Simulation summary

CaZn3O4 [#8], O-site vacancy, at (0.31, 0, 0.29), Wyckoff 2a by HSE (remark: further charges may be stable) -> (2+/0) CTL above the VBM 2.56 eV, (2+/0) CTL below the CBM 0.46 eV
Sc3GaO6 [#148], Ni incorporated on the Sc sublattice by r²SCAN with HSE06 band edges -> zero-phonon line for electron capture in charge state 0 4.31 eV, Franck–Condon shift for electron capture at charge 0 1.10 eV, ⟨ħω⟩ (e⁻ capture, initial q = 0) 67 meV, lower bound on the Huang–Rhys factor S for electron capture in charge state 0 16.5, classical barrier for nonradiative electron capture in the 0 charge state 2.35 eV, emission peak energy for radiative electron capture in charge state 0 3.21 eV
LaNbO3(TeO3) [P-1], Nb and Te on each other's sites, charge: 0 by r²SCAN -> E_f (close antisite pair) 1.18 eV
BN, Al migration by the interstitial mechanism, zinc-blende, charge +1 by RPA+ on HSE06's orbitals (remark: At the highest saddle the closed shell isn't the lowest electronic state; this method missed its lab check) -> migration barrier in all three dimensions 4.23 eV